DFT results

Y8PTe4Se3 (R-3m, rhombohedral), neutral Y vacancy (next to 3 Se and 3 Te), vs. pure elements, 32 atoms/cell by PET-MAD-S 1.6 (machine-learned potential) => defect formation enthalpy ΔH_f 0.81 eV
SrGaBi (Pnma), (100) surface, 12.5 Å film by vdW-DF3-opt1 => work function Φ 4.04 eV
Ag2Sn3Se8 (C2/m) by r²SCAN => smallest interatomic separation 2.637 Å
Sr5Mg4Zn(101) slab (P4/mmm, tetragonal), thickness t = 8.0 Å by BEEF-vdW => work function Φ 3.04 eV
ScHfGe4(010) slab (Amm2, orthorhombic), thickness t = 5.7 Å by r2SCAN+SOC (remark: doubtful: the cells may differ in a second way, such as a distortion that only some of them made, so their differences needn't come from the stated change) => near-Fermi-level density of states (DOS, window half-width ≈ 0.2 eV) 0.686 states/eV per atom
Pd3V2S8 (P-3m1, trigonal), two-dimensional crystal, 2-layer by rVV10 => electron affinity (EA) 5.44 eV
Cs4AsP5 (Cm, monoclinic) by GGA-PBEsol => average electron effective mass 0.55 m_0
CoPdAu2In (P3m1, trigonal) by r²SCAN => lattice parameter a 4.304 Å, cell length c 5.682 Å
SiGe (P-6m2), (0001) surface, 12.9 Å film, hydrogen-capped by r²SCAN => calculated smallest valence-to-conduction band gap at the same k-point 1.091 eV
Cu2ZnSnSSe3 (P1, triclinic), substitutional P impurity at the S site, 1/4 substitution by r2SCAN+D3(BJ)-ATM => calculated highest occupied to lowest unoccupied eigenvalue gap 0.000 eV
AsP3 (Pm, monoclinic), two-dimensional crystal, 4-layer by r2SCAN+D3(BJ) (remark: doubtful) => cleavage energy E_cl 0.25 J/m^2
lithium niobate-type MgTiO3, substitutional W impurity at the Mg site, 1/8 substitution by r2SCAN+D3(BJ)-ATM => net spin magnetization integrated over the cell 2 Bohr magnetons
CsRbPdSe2 (C2/m, monoclinic) by BEEF-vdW => bulk modulus K 24 GPa
Pt3Se4 (I41/amd, tetragonal), substitutional Cu impurity at the Pt site (6-fold site), 1/12 substitution by TM => near-Fermi-level density of states (DOS, window half-width ≈ 0.4 eV) 0.400 states/eV per atom
In7GaSe8, two-dimensional crystal by r2SCAN+D3(BJ)-ATM (remark: doubtful) => electron affinity (EA) 4.22 eV
SrLa2Ag (P4mm, tetragonal), substitutional Na impurity at the Sr site, 1/8 substitution by r²SCAN => lattice parameter a 3.824 Å, cell length c 9.549 Å, avg. dopant–NN distance (13 neighbors) 3.772 Å, volume change per atom -0.881 %
WRh3Al2(110) slab (P4/mmm, tetragonal), thickness t = 12.1 Å by vdW-DF-cx => near-Fermi-level density of states (DOS, window half-width ≈ 0.2 eV) 0.447 states/eV per atom
Nb2Co3Cu(010) slab (Ama2, orthorhombic), thickness t = 12.3 Å by HSE12s => magnetic moment 1.11 μB per atom
Cr2AlC MAX phase (P63/mmc), Ir substituting for Al, 1 in 8 by HSEsol => near-Fermi-level density of states (DOS, window half-width ≈ 0.4 eV) 0.278 states/eV per atom, degree of spin polarisation around E_F -7.15 %, net spin magnetization integrated over the cell 24.58 Bohr magnetons, maximum local spin moment 2.149 Bohr magnetons
Hf5Co2Sb (Fmmm), neutral Hf-on-Co antisite, 32-atom cell, from the pure elements by r²SCAN => defect formation enthalpy ΔH_f 2.41 eV
Y5SbBi4 (Immm), (100) surface, 4.4 Å film by HSE (remark: doubtful: it includes the strain energy of another functional's geometry) => surface energy per unit area 0.85 J/m^2
VMo4 (C2/m, monoclinic) by rMGGAC => calculated bandgap energy 0.00 eV
LaAuGa2 (R-3m, rhombohedral), substitutional Si impurity at the Ga site, 1/16 substitution by mBEEF (remark: doubtful: it includes the strain energy of another functional's geometry) => substitutional energy 0.29 eV
Rb2TcBr2I4(001) slab (C2/m, monoclinic), thickness t = 12.6 Å by LDA (remark: doubtful: it includes the strain energy of another functional's geometry) => surface energy per unit area 0.15 J/m^2